Simulation summary

According to PET-MAD-S 1.6 (machine-learned potential), the (11-20) surface of ScAlN2 [R-3m] (7.6 Å film) has a specific surface energy of 3.09 J m-2.

According to DFT (PBEsol), the (11-20) surface of InAuPdSn [P3m1] (4.2 Å film) has a specific surface energy of 0.94 J m-2.